Computed values

HSE06 run on Au3Sn2Bi [P2_1/m], (100) face, 14.4 Å thick film (remark: doubtful: it includes the strain energy of another functional's geometry) finished: surface energy = 0.39 J/m2
PET-MAD-S 1.6 (machine-learned potential) run on Ti6CSb2 [Fm-3m], (111) surface, 9.6 Å film finished: surface energy = 1.35 J/m2
PBEsol run on CdZnSSe [Pm], (010) surface, 10.1 Å film finished: surface energy = 0.33 J/m2
HSE06 run on YSc2Pd4In [R-3m], (10-10) surface, 6.7 Å film (remark: doubtful: it includes the strain energy of another functional's geometry) finished: surface energy = 1.33 J/m2
PET-OMat-S (machine-learned potential) run on Al2GeS [I-42d], (110) surface, 5.9 Å film finished: surface energy = 0.62 J/m2
PBEsol run on SrMg2PtGa [I4mm], (100) face, 8.7 Å thick film finished: surface energy = 0.92 J/m2
HSE06 run on Zn2OS [I-42d], (110) face, 7.0 Å thick film finished: surface energy = 0.59 J/m2
HSE06 run on Au3In3BiSb2 [P3m1], (11-20) surface, 4.6 Å film (remark: doubtful: it includes the strain energy of another functional's geometry) finished: surface energy = 0.44 J/m2
optB88-vdW run on Mg2LaZn4 [I4/mmm], (100) surface, 10.4 Å film finished: surface energy = 1.32 J/m2
r2SCAN run on UCu2Si2 [I4/mmm], (100) face, 3.9 Å thick film (remark: doubtful: the cell isn't fully relaxed) finished: surface energy = 1.75 J/m2
r²SCAN+SOC run on BaMg2Ga6 [Immm], (100) surface, 6.5 Å film (remark: doubtful: it includes the strain energy of another functional's geometry) finished: surface energy = 0.82 J/m2
LDA run on TiW3 [Immm], (010) face, 6.6 Å thick film (remark: doubtful: it includes the strain energy of another functional's geometry) finished: surface energy = 3.41 J/m2